Q: What does r2SCAN ΔSCF on r2SCAN+rVV10 geometries give for a surface Mo atom (bonded to H and 10 Mo, and to Si of the adsorbate; 0.1 Å above the adsorbate-free surface's top heavy atom; one of 5 alike) beside reacted trisilylamine (split into H7NSi3 (on Mo) and 2 × H (on Mo)) on bare Mo(110) (coverage 0.89 per nm²) (remark: its lab check passed, but had no case like this; other products may be lower)?
A: The Mo 3d5/2 core-level binding energy relative to EF (calibrated against one experimental peak) is 227.71 eV, the ΔEB(Mo 3d5/2) relative to the substrate line is -0.19 eV, the initial-state component of the Mo 3d5/2 binding energy shift with respect to the substrate line is -0.12 eV and the final-state contribution to the Mo 3d5/2 core-level shift relative to the substrate peak is -0.07 eV.